Computed values

Q: What does DFT (PBE) give for monoclinic Ti2SiGe3 [C2] (under uniaxial strain of -0.5% in the [001] direction)?
A: The cell volume per atom is 16 A^3/atom.

Q: What does PBEsol+D3(BJ) give for trigonal InGa3Se3S [P3m1] (6 GPa)?
A: The cell volume per atom is 21 A^3/atom.

Task: estimate the AM05 result for Ti3PtPd2Ge3 [Amm2] (remark: doubtful: it includes the strain energy of another functional's geometry).
Answer: formation energy per atom -0.8 eV atom⁻¹

Q: What does PBE0@PBE give for tetragonal BaGa2HfO6 (barium gallium hafnium oxide) [I-42m]?
A: The theoretical minimum direct energy gap is 5.068 eV.

Task: estimate the DFT (PBEsol) result for Hf2NiCu [Amm2] (+1.6% biaxial strain in the (010) plane).
Answer: mean magnitude of the group velocity on the Fermi surface 2.143 10⁵ m/s and ΔE vs. the undeformed cell 5.041 meV/atom

Task: estimate the DFT (r2SCAN) result for tetragonal Y-Rh-Zn compound Y2RhZn [P4/mmm] (+1.5% equibiaxial strain in (001)) (remark: doubtful).
Answer: average DOS within approximately ±0.2 eV of the Fermi level 0.671 states/eV per atom and mean magnitude of the group velocity on the Fermi surface 4.887 10⁵ m/s

Q: What does DFT (PBEsol) give for orthorhombic ZrVSiGe [Pmm2] (+1.2% equibiaxial strain in (001))?
A: The average DOS within approximately ±0.2 eV of the Fermi level is 0.847 states/eV per atom, the ΔE vs. the undeformed cell is 3.125 meV/atom and the average of the two in-plane principal stresses (tension taken as positive) is 2.700 GPa.

Q: What does DFT (PBE) give for MnFePtCo9 [P3m1] (-1% biaxial strain in the (0001) plane)?
A: The average DOS within approximately ±0.4 eV of the Fermi level is 1.276 states/eV per atom, the degree of spin polarisation around E_F is -44.16 %, the largest local magnetic moment (spin contribution) is 2.950 Bohr magnetons, the ΔE vs. the undeformed cell is 3.154 meV/atom and the average of the two in-plane principal stresses (tension taken as positive) is -4.265 GPa.

Task: estimate the DFT (PBEsol) result for NaI [Fm-3m] (+1.6% biaxial strain in the (110) plane).
Answer: ΔE vs. the undeformed cell 1.058 meV/atom and average of the two in-plane principal stresses (tension taken as positive) 0.475 GPa

Task: estimate the SevenNet-l3i5 (machine-learned potential) result for tetragonal hafnium titanate [P-4m2] (remark: without LO-TO splitting).
Answer: highest-frequency Γ mode without LO–TO splitting 688 cm^-1

Task: estimate the SevenNet-0 (machine-learned potential) result for rhombohedral Cs2Ga2SO3 [R-3m] (remark: without LO-TO splitting).
Answer: highest-frequency Γ mode without LO–TO splitting 819 cm^-1

Task: estimate the rev-vdW-DF2 result for CuPH4 [Cmmm] (at 4 GPa).
Answer: density of states at the Fermi level 0.145 states/eV per atom

Q: What does DFT (PBEsol) give for cubic BeHgF3 (beryllium mercury fluoride) [Pm-3m]?
A: The crystallographic density D_x is 8.395 g cm⁻³, the mean nearest-neighbour (NN) spacing is 2.030 Å, the lattice parameter a is 3.750 Å and the average distance from the Be site to its 6 nearest neighbors is 1.875 Å.

Q: What does DFT (PBEsol) give for orthorhombic Mg-Co-Ni-Sn compound MgCo3Ni3Sn6 [Cmm2] (-1.6% equibiaxial strain in (001))?
A: The longest Ni bond length in the first coordination shell is 2.693 Å and the ε_⊥ (normal to the (001) plane) is 0.904 %.

Task: estimate the PBE+U result for cubic Tm2V2O7 (thulium vanadium oxide) [Fd-3m].
Answer: formation energy per atom -3.3 eV atom⁻¹

Task: estimate the PBE0@PBE result for Na2MoO4 [Fd-3m] (-1.5% biaxial strain in the (111) plane).
Answer: theoretical minimum direct energy gap 6.950 eV
Experiment gives unstrained Na2MoO4 (Fd-3m) an optical gap of 4.57 eV (absorption edge from [F(R)hv]^2 plot, UV-Vis diffuse reflectance).

Task: estimate the MS2 result for Ba2ScTaO6 [P4/mmm] (remark: doubtful).
Answer: effective mass of electrons 0.45 m0

Q: What does rev-vdW-DF2 give for tetragonal Sn2CGe [P-4m2]?
A: The cell volume per atom is 23 A^3/atom.

Q: What does PBE+D3(BJ) give for PbSiP2 [P3m1] (-1.5% biaxial strain in the (0001) plane)?
A: The cell volume per atom is 25 A^3/atom.

Task: estimate the DFT (PBEsol) result for rhombohedral Zr-Mo-Mn-Ru compound ZrMoMn2Ru4 [R-3m] (+1.5% equibiaxial strain in (0001)).
Answer: ε_⊥ (normal to the (0001) plane) -1.099 %

Task: estimate the HSE06@PBE result for trigonal CsKHfF6 (cesium potassium hafnium fluoride) [P3m1].
Answer: theoretical E_gap 9.5 eV

Q: What does GFN1-xTB (tight binding) give for hexagonal indium mononitride (+1.5% equibiaxial strain in (0001))?
A: The ΔE vs. the undeformed cell is 3.179 meV/atom and the average of the two in-plane principal stresses (tension taken as positive) is 1.932 GPa.

Task: estimate the DFT (r2SCAN) result for a sheet of GeCl2.
Answer: lowest ω_opt(Γ) (< 0 if imaginary) -48.19 cm^-1

Q: What does r²SCAN+D3(BJ) give for orthorhombic B2NP [Pmm2]?
A: The effective mass of electrons is 0.53 m0.